DFT results

- ZrGeSSe3 (Cmc21), Ta substituting for Zr, 1 in 6: r2SCAN+D3(BJ) substitution energy E_sub 2.49 eV